Calculated properties

Ti substituting for Ca in Ca2RhIn3 (R-3m) (1 in 8) was studied in r2SCAN (remark: doubtful), where its substitution energy equals 1.59 eV. ScHfN2 (R-3m) was studied in HSE06, where its calculated band gap Eg equals 0.00 eV. A neutral nitrogen vacancy in Mn6N (#12) (supercell size: 28 atoms) was studied in PBEsol+DMFT, where its highest long-lived on-site d-electron moment in the paramagnetic (PM) phase equals 0.648 μB and its maximum equal-time d-shell moment equals 2.222 μB. La2NiN2 (#139) was studied in SG4, where its mean density of states in a window of roughly ±0.4 eV centred on EF equals 0.424 states/eV per atom.